First-principles data

Within r2SCAN, a W-on-Ti substitution (W(Ti)) in rhombohedral BaTiO3 is found to have a closest tungsten–oxygen distance, charge state +2 of 1.90 Å, a displacement of W from the lattice site in charge state +2 of 0.12 Å, a closest tungsten–oxygen distance, charge state +1 of 1.90 Å and a displacement of W from the lattice site in charge state +1 of 0.12 Å.